Simulation summary

crystal; case; method; remark; result
amorphous InGaZnO4 (cooled at 3 K/ps); O atom (neighbours Ga at 1.89 Å (which has 5 O), Zn at 1.95 Å (4 O), In at 2.16 Å (6 O)), defect-free, quenched sample 8, 1 eV broadening, energy scale calibrated to ZnO's measured peak; r²SCAN with half a core hole; "not checked against measurements; a learned potential made the glass"; "σ_peak (O K-edge absorption, 1st of 3 peaks) 0.85 Mb; σ_peak (O K-edge, 2nd of 3 peaks) 0.93 Mb; absolute height of the 3rd of 3 oxygen K-edge absorption peaks 0.46 Mb"
amorphous mixed oxide of indium, gallium and zinc in the atomic proportions 2:1:2; O atom (neighbours Zn at 1.92 Å (which has 4 O), Zn at 2.00 Å (4 O), In at 2.05 Å (6 O)), defect-free, quenched sample 7, 1 eV broadening, energy scale calibrated to ZnO's measured peak; LAK with a full core hole on r²SCAN geometries; "not checked against measurements; a learned potential made the glass"; "σ_peak (O K-edge absorption, 1st of 4 peaks) 0.68 Mb; σ_peak (O K-edge, 2nd of 4 peaks) 0.67 Mb; absolute height of the 3rd of 4 oxygen K-edge absorption peaks 0.66 Mb; σ_peak (O K-edge, peak 4 of 4) 0.54 Mb"
amorphous Ga-Zn-O with Ga:Zn = 1:1; O atom (neighbours Ga at 1.77 Å (which has 4 O), Ga at 1.78 Å (4 O)), defect-free, quenched sample 8, 1 eV broadening, energy scale calibrated to ZnO's measured peak; LAK with a full core hole on r²SCAN geometries; "not checked against measurements; a learned potential made the glass"; "σ_peak (O K-edge absorption, 1st of 4 peaks) 1.05 Mb; σ_peak (O K-edge, 2nd of 4 peaks) 0.41 Mb; absolute height of the 3rd of 4 oxygen K-edge absorption peaks 0.46 Mb; σ_peak (O K-edge, peak 4 of 4) 0.46 Mb"
amorphous Ga-Zn oxide (Ga:Zn = 2:1); O atom (neighbours Ga at 1.82 Å (which has 4 O), Ga at 1.87 Å (5 O), Ga at 1.92 Å (4 O)), defect-free, quenched sample 3, 1 eV broadening, energy scale calibrated to ZnO's measured peak; r²SCAN with half a core hole; "not checked against measurements; a learned potential made the glass"; "σ_peak (O K-edge absorption, 1st of 2 peaks) 0.86 Mb; σ_peak (O K-edge, 2nd of 2 peaks) 1.46 Mb"
amorphous mixed oxide of indium, gallium and zinc in the atomic proportions 1:3:2; "O atom (neighbours Ga at 1.87 Å (which has 4 O), Zn at 1.88 Å (3 O), In at 2.07 Å (5 O); 3.83 Å from the defect) at an O vacancy (charge 0; the missing O was bonded to 2 In, 1 Ga and 1 Zn; nearest metals In at 1.8 Å, Zn at 1.9 Å, In at 2.3 Å, Zn at 3.2 Å and Ga at 3.2 Å), 1 eV broadening, energy scale calibrated to ZnO's measured peak"; LAK with a full core hole on r²SCAN geometries; "not checked against measurements; a learned potential made the glass; includes a lasting rearrangement of the glass"; "σ_peak (O K-edge absorption, 1st of 3 peaks) 0.99 Mb; σ_peak (O K-edge, 2nd of 3 peaks) 0.70 Mb; absolute height of the 3rd of 3 oxygen K-edge absorption peaks 0.46 Mb"
amorphous In-Ga-O with In:Ga = 2:1; O atom (neighbours Ga at 1.89 Å (which has 4 O), Ga at 1.89 Å (4 O), In at 2.27 Å (5 O), In at 2.47 Å (6 O)), defect-free, quenched sample 1, 1 eV broadening, energy scale calibrated to ZnO's measured peak; r²SCAN with a full core hole; "not checked against measurements; a learned potential made the glass"; "σ_peak (O K-edge absorption, 1st of 3 peaks) 1.36 Mb; σ_peak (O K-edge, 2nd of 3 peaks) 1.17 Mb; absolute height of the 3rd of 3 oxygen K-edge absorption peaks 0.30 Mb"
amorphous mixed oxide of indium, gallium and zinc in the atomic proportions 3:2:1; O atom (neighbours Zn at 1.96 Å (which has 4 O), In at 1.99 Å (4 O), In at 2.07 Å (5 O)), defect-free, quenched sample 2, 1 eV broadening, energy scale calibrated to ZnO's measured peak; LAK with a full core hole on r²SCAN geometries; "not checked against measurements; a learned potential made the glass"; "σ_peak (O K-edge absorption, 1st of 4 peaks) 0.64 Mb; σ_peak (O K-edge, 2nd of 4 peaks) 0.97 Mb; absolute height of the 3rd of 4 oxygen K-edge absorption peaks 0.86 Mb; σ_peak (O K-edge, peak 4 of 4) 0.33 Mb"
amorphous In-Ga oxide (In:Ga = 1:1); O atom (neighbours Ga at 1.86 Å (which has 5 O), In at 2.09 Å (5 O), In at 2.19 Å (6 O)), defect-free, quenched sample 5, 1 eV broadening, energy scale calibrated to ZnO's measured peak; LAK with a full core hole on r²SCAN geometries; "not checked against measurements; a learned potential made the glass"; "σ_peak (O K-edge absorption, 1st of 2 peaks) 0.88 Mb; σ_peak (O K-edge, 2nd of 2 peaks) 0.73 Mb"